Computed values

An ordered monolayer of the carboxylic acid C7H6O2 (R-COOH → RCOO* + ½ H2, R = phenyl) on (111) face of bare iridium (3.93 molecules per nm², 2 per cell) was studied in rev-vdW-DF2, where its mean number of bonds to the surface equals 2 per molecule and its mean bond length from the molecule's O to the surface's Ir equals 2.09 Å.
An ordered monolayer of the phosphonic acid C12H27O3P (R-PO(OH)2 → RPO3H* + H*, R = dodecyl, H* on a surface anion) on bare rutile GeO2(110) was studied in r²SCAN+rVV10 on rev-vdW-DF2 geometries (remark: this kind of calculation missed its lab check; sensitive to the slab's thickness; at one density or more, not every molecule is bonded to the surface; at one density or more, a proton has passed between the heads, so the equation gives their average form), where its packing density with the lowest energy per molecule (out of 2.8, 3.74 and 4.2) equals 2.80 molecules/nm².
A hydroxyl's H at an O vacancy holding two H (charge +2) in amorphous Ga-Zn oxide (Ga:Zn = 1:2) was studied in HSE06 on r²SCAN geometries (remark: such values missed their lab check, which had only other elements; a learned potential made the glass; some sites include a lasting rearrangement of the glass), where its size of the quadrupole coupling C_Q of ²H (mean over 7 sites) equals 0.230 MHz, its size of the quadrupole coupling C_Q of ²H (lowest of 7 sites) equals 0.152 MHz, its size of the quadrupole coupling C_Q of ²H (highest of 7 sites) equals 0.290 MHz and its scatter (1σ) of the size of the quadrupole coupling C_Q of ²H (over 7 sites) equals 0.059 MHz.
initially clean Pd(111) after adsorption of 22.9 F atoms per nm² (0.79 nm² cell) was studied in r²SCAN+rVV10 (remark: a rebuilt layer, which a real surface needn't reach; r2SCAN+rVV10's magnetism here may be an artefact; this method missed its lab check on level shifts), where its work function equals 6.32 eV and its change in work function from the unmodified surface equals 1.06 eV.
an O vacancy near the interface of nitrided SiO2 on the polar faces of 4H-SiC (5.4 Å into the amorphous SiO2 from interface 2, the C face, (000-1), of 4H-SiC against nitrided SiO2, at a site bonded to 2 Si) was studied in DFT (r2SCAN) (remark: one site in one model; the carrier is trapped on other atoms nearby; its rebonding leaves an atom further out short of a bond; not converged with the cell's size; the same calculation in HSE06 missed its lab check), where its effective correlation energy U (charge +1) equals 1.23 eV.
Interstitial cobalt atom at a 90° Shockley partial dislocation in silicon (space group Fd-3m) (Burgers vector 1/6⟨112⟩, line along ⟨110⟩, glide plane (111), core structure: glide set, with the single-period reconstruction, one defect per 15.4 Å of line) was studied in HSE06 on r²SCAN geometries (remark: the same calculation in r2SCAN missed its lab check; the clean core has a lower form, which was corrected for), where its binding energy to the dislocation (positive if they attract, Fermi level at mid-gap, charge 0 at the core and +1 in the bulk) equals 0.11 eV, its binding energy to the dislocation (positive if they attract, charge +1) equals 0.09 eV and its binding energy to the dislocation (positive if they attract, charge 0) equals 0.67 eV.
Within r²SCAN ΔSCF on r²SCAN+rVV10 geometries, an O atom (bonded to C and Ti, and to Si of the surface; one of 2 alike) of intact adsorbed Ti(OiPr)4 on bare NiSi(010), in the setting Pnma, whose b is the shortest axis (coverage 0.44 per nm²) (remark: its lab check passed, but had no case like this; the thin slab distorts; the surface is metastable, as it has a lower form; partly dissociated, with a bond stretched by over 18%) is found to have a core-level O 1s binding energy (from the Fermi level, calibrated to one measured line) of 532.25 eV.
Within rev-vdW-DF2, NbCl5* dissociation into NbCl4* and Cl* on Si-terminated NbSi2(10-12) with 9.8 preadsorbed H atoms per nm² (1.53 nm² cell) (remark: the surface itself rearranges; the layer rearranges into a higher form than its reference, and a lower one may exist) is found to have a Nb-Cl distance in the transition state (breaking bond) of 3.21 Å, a magnitude of the transition state's imaginary frequency (rigid slab) of 106 cm-1, a net Bader charge on the adsorbate in the transition state of -1.35 e and a zero-point correction to the forward barrier of -0.01 eV.
a 3-atom Bi cluster on the bare ZrN(100) surface (unreacted with the surface) was studied in r²SCAN+rVV10 (remark: this method missed its lab check; the program warned about an electronic state), where its energy of the heaped or upright form less the flat-lying form equals 1.24 eV.
Within PBEsol on HSE06 geometries, Os on Hf's site in monoclinic HfO2 (space group P21/c) (charge +1, spin 3/2, about C1 symmetry, nucleus: Os with 6 O at 1.89 to 2.05 Å, part of the defect and with the most spin) (remark: transition-metal guests' couplings missed their lab check; the orbital term is left out, and may be large; the isotropic part lacks core polarization) is found to have an axial ¹⁸⁹Os hyperfine coupling b (A∥ = a + 2b) of 6.43 MHz.
Within r²SCAN+rVV10, one N2 molecule in Nb2O5 in non-crystalline form (at one cell's bottleneck, in a ring of 6 Nb and 6 O atoms, centred 1.72 Å from the nearest atom of the undisturbed glass, closest contact N to O 2.41 Å) (remark: not checked against measurements; a learned potential made the glass) is found to have a barrier to permeation (highest point of the easiest path through the glass, relative to the free gas) of 1.80 eV, a barrier to diffusion (highest point of the easiest path through the glass, relative to the lowest site) of 1.83 eV and a zero-point correction to the barrier to permeation of 0.06 eV.
An In atom (bonded to 5 O; 3.02 Å from the defect) at interstitial H (charge -1; as H on metal; nearest metals Zn at 1.7 Å, In at 2.1 Å, In at 3.0 Å, Zn at 3.3 Å and In at 3.9 Å) in amorphous In-Zn-O with In:Zn = 2:1 was studied in LAK on r²SCAN geometries (remark: such values missed their lab check, which had only other elements; a learned potential made the glass; usually not the lowest form at this charge), where its quadrupole coupling C_Q of ¹¹⁵In equals 268 MHz.
A Si-on-C antisite defect adjacent to a vanadium atom occupying a Si lattice site in 4H-silicon carbide (4H polytype, charge -1, spin 1, on the quasi-cubic site of C and the quasi-cubic site of Si, about C3v symmetry, nucleus: Si with 3 C at 1.88 to 1.89 Å and 1 Si at 2.17 Å, 3.78 Å from the atom with the most spin, mean of 3 alike) was studied in DD-PBE0 on HSE06 geometries, where its net spin on the atom (in its Voronoi cell) equals 0.009 electrons.
Within r²SCAN+rVV10//rev-vdW-DF2, MoBr4* + SiI3* → MoBr3* + SiBrI3* on Mo/Si-terminated t-MoSi2(110) (remark: this method puts whole depositions too far uphill) is found to have a reaction energy (each species adsorbed separately) of 1.24 eV.
A Si atom (in ClH2Si; bonded to 2 H and Cl, and to As of the surface) of reacted SiH2Cl2 (split into ClH2Si (on As) and Cl (on Ga)) on bare In0.5Ga0.5As(110) (coverage 0.69 per nm²) was studied in PBEsol ΔSCF on r²SCAN+rVV10 geometries (remark: its lab check passed, but had no case like this; the alloy is an ordered stand-in; other products may be lower), where its core-level Si 2p3/2 binding energy (from the vacuum level of the adsorbate-free surface, calibrated to one measured line) equals 106.15 eV.
the reaction Al(CH3)2Cl* → Al(CH3)Cl* + CH3* on Al-terminated γ-TiAl(110) precovered with 8.8 CH3 per nm² (1.37 nm² cell) was studied in harmonic transition-state theory on r²SCAN+rVV10//rev-vdW-DF2 (remark: the same calculation in rev-vdW-DF2 missed its lab check on clean surfaces' barriers; the layer has a lower arrangement that the search missed; the barrier may be too high, as the path starts above the reactants' lowest state; the saddle has no imaginary mode on a rigid slab; the surface itself rearranges; counts from the reactant's rearranged layer; the top may be too high, as its layer is in a higher form than the reactant's; the search may have missed a lower arrangement of the layer; may include a further rebuilding of the surface; the layer is metastable; any barrier to entering the layer is left out; DFT didn't follow the whole path; the slab's lower magnetic state isn't used; may be too fast, as any rise to the separated fragments isn't counted), where its log10 of the reaction probability per collision from the gas (300 °C, if the layer doesn't block it) equals -6.2.